crystal; symmetry; functional; E_hull [meV atom⁻¹]; E_coh [eV per atom]; mass per unit volume [g/cm3]
Ba2O28P6Zn; C2/c; r2SCAN meta-GGA; 89; 4.64; 2.46